{"formula": "Zr4AuSnC2", "sg": "P-6m2, No. 187", "xc": "r2SCAN", "Zr 4d PDOS at E_F (states/eV/Zr atom)": 0.79, "Au 5d PDOS at E_F (states/eV/Au atom)": 0.097, "Sn 5s PDOS at E_F (states/eV/Sn atom)": 0.015, "Sn 5p PDOS at E_F (states/eV/Sn atom)": 0.16, "C 2p PDOS at E_F (states/eV/C atom)": 0.12}
{"formula": "La5Sc", "sg": "Cmmm, No. 65", "xc": "r2SCAN", "La 5d PDOS at E_F (states/eV/La atom)": 0.92, "La 4f PDOS at E_F (states/eV/La atom)": 0.12, "Sc 3d PDOS at E_F (states/eV/Sc atom)": 1.09}
{"formula": "Au6In2Sb", "sg": "P-3m1", "xc": "r2SCAN", "Au 5d PDOS at E_F (states/eV/Au atom)": 0.097, "In 5s PDOS at E_F (states/eV/In atom)": 0.16, "In 5p PDOS at E_F (states/eV/In atom)": 0.32, "Sb 5s PDOS at E_F (states/eV/Sb atom)": 0.094, "Sb 5p PDOS at E_F (states/eV/Sb atom)": 0.58}
{"formula": "Zr5Pb3Se", "sg": "P63/mcm, No. 193", "xc": "r2SCAN", "Zr 4d PDOS at E_F (states/eV/Zr atom)": 0.57, "Pb 6s PDOS at E_F (states/eV/Pb atom)": 0.002, "Pb 6p PDOS at E_F (states/eV/Pb atom)": 0.050, "Se 4p PDOS at E_F (states/eV/Se atom)": 0.037}
{"formula": "LiDyGe", "sg": "P-62m, No. 189", "xc": "r2SCAN", "Dy 5d PDOS at E_F (states/eV/Dy atom)": 0.057, "Ge 4s PDOS at E_F (states/eV/Ge atom)": 0.001, "Ge 4p PDOS at E_F (states/eV/Ge atom)": 0.055}
{"formula": "La2MgIr3Ge4", "sg": "P-4m2, No. 115", "xc": "r2SCAN", "La 5d PDOS at E_F (states/eV/La atom)": 0.62, "La 4f PDOS at E_F (states/eV/La atom)": 0.091, "Ir 5d PDOS at E_F (states/eV/Ir atom)": 0.66, "Ge 4s PDOS at E_F (states/eV/Ge atom)": 0.026, "Ge 4p PDOS at E_F (states/eV/Ge atom)": 0.41}
{"formula": "Ag2ZnAl", "sg": "Cm", "xc": "r2SCAN", "Ag 4d PDOS at E_F (states/eV/Ag atom)": 0.038, "Zn 3d PDOS at E_F (states/eV/Zn atom)": 0.006, "Al 3p PDOS at E_F (states/eV/Al atom)": 0.31}
{"formula": "Ta4Ir5Ga", "sg": "Pmmm", "xc": "r2SCAN", "Ta 5d PDOS at E_F (states/eV/Ta atom)": 0.91, "Ir 5d PDOS at E_F (states/eV/Ir atom)": 0.38, "Ga 4s PDOS at E_F (states/eV/Ga atom)": 0.021, "Ga 4p PDOS at E_F (states/eV/Ga atom)": 0.20}
{"formula": "Cu2MgTe3", "sg": "P21/m, No. 11", "xc": "r2SCAN+rVV10", "Cu 3d PDOS at E_F (states/eV/Cu atom)": 0.14, "Te 5s PDOS at E_F (states/eV/Te atom)": 0.010, "Te 5p PDOS at E_F (states/eV/Te atom)": 0.39}
{"formula": "SrAg2Si2", "sg": "P4/nmm, No. 129", "xc": "r2SCAN", "Sr 4d PDOS at E_F (states/eV/Sr atom)": 0.32, "Ag 4d PDOS at E_F (states/eV/Ag atom)": 0.092, "Si 3p PDOS at E_F (states/eV/Si atom)": 0.52}
{"formula": "Fe6AlSi", "sg": "P4/mmm, No. 123", "xc": "r2SCAN", "Fe 3d PDOS at E_F (states/eV/Fe atom)": 0.66, "Al 3p PDOS at E_F (states/eV/Al atom)": 0.21, "Si 3p PDOS at E_F (states/eV/Si atom)": 0.27}
{"formula": "ZrTa2Ru", "sg": "Immm, No. 71", "xc": "r2SCAN", "Zr 4d PDOS at E_F (states/eV/Zr atom)": 0.41, "Ta 5d PDOS at E_F (states/eV/Ta atom)": 0.47, "Ru 4d PDOS at E_F (states/eV/Ru atom)": 0.20}
{"formula": "CaPt3Al5", "sg": "Cmcm, No. 63", "xc": "r2SCAN", "Ca 3d PDOS at E_F (states/eV/Ca atom)": 0.35, "Pt 5d PDOS at E_F (states/eV/Pt atom)": 0.19, "Al 3p PDOS at E_F (states/eV/Al atom)": 0.32}
{"formula": "ordered Ba0.5Ca0.5Al2", "sg": "P-3m1, No. 164", "xc": "r2SCAN", "Ba 5d PDOS at E_F (states/eV/Ba atom)": 0.52, "Ca 3d PDOS at E_F (states/eV/Ca atom)": 0.42, "Al 3p PDOS at E_F (states/eV/Al atom)": 0.38}
{"formula": "Sr2RuCu3Ge4", "sg": "P-4m2, No. 115", "xc": "r2SCAN", "Sr 4d PDOS at E_F (states/eV/Sr atom)": 0.36, "Ru 4d PDOS at E_F (states/eV/Ru atom)": 1.13, "Cu 3d PDOS at E_F (states/eV/Cu atom)": 0.14, "Ge 4s PDOS at E_F (states/eV/Ge atom)": 0.051, "Ge 4p PDOS at E_F (states/eV/Ge atom)": 0.40}
{"formula": "CrIr2Pd", "sg": "R-3m, No. 166", "xc": "r2SCAN", "Cr 3d PDOS at E_F (states/eV/Cr atom)": 0.56, "Ir 5d PDOS at E_F (states/eV/Ir atom)": 0.82, "Pd 4d PDOS at E_F (states/eV/Pd atom)": 0.86}